Calculated properties

Calculations on Br$_{4}$F$_{2}$In$_{2}$U [#12] with r2SCAN+rVV10 yield a Br NQCC (absolute value) of 78.5 MHz, a highest-frequency Br NQR line of 40.3 MHz, an EFG tensor eigenvalue V$_{zz}$ for F of 2.44 ×10²¹ V/m² and a F quadrupolar asymmetry parameter η$_{Q}$ of 0.15. Calculations on Y11Ni4Zn9 [Cmmm] with DFT (r2SCAN) yield a d$_{NN}$(Y–Ni) of 2.68 Å, a nearest-neighbour Zn–Zn distance of 2.78 Å, a d$_{NN}$(Ni–Zn) of 2.80 Å and a d$_{NN}$(Y–Zn) of 3.02 Å. Calculations on Ca2Au3Ga [Cm] with DFT (r2SCAN) yield a DOS at the Fermi level of 0.52 per eV per atom. Calculations on ZrTiF6 [R-3m] with r2SCAN+U yield a VB1–VB2 splitting in the spin channel of the VBM of 0.00 eV. Calculations on Pd$_{3}$Te$_{4}$V [#215] with r2SCAN+rVV10 yield a palladium 4d density of states at the Fermi energy per eV per palladium atom of 0.52, a vanadium 3d density of states at the Fermi energy per eV per vanadium atom of 0.96, a tellurium 5s density of states at the Fermi energy per eV per tellurium atom of 0.008 and a tellurium 5p density of states at the Fermi energy per eV per tellurium atom of 0.68. Calculations on CuReF6 [P-1] with DFT (r2SCAN) yield a theoretical energy gap of 0.38 eV. With GW (G0W0@r2SCAN), we obtain for AgO$_{8}$W$_{2}$Y [#12] a theoretical energy gap of 4.86 eV. Calculations on LaMg$_{8}$Zn$_{4}$ [#139] with DFT (r2SCAN) yield a CIELAB lightness L* of 90, a CIELAB a* of 1, a CIELAB b* of 1 and a metric chroma C*$_{ab}$ of 2.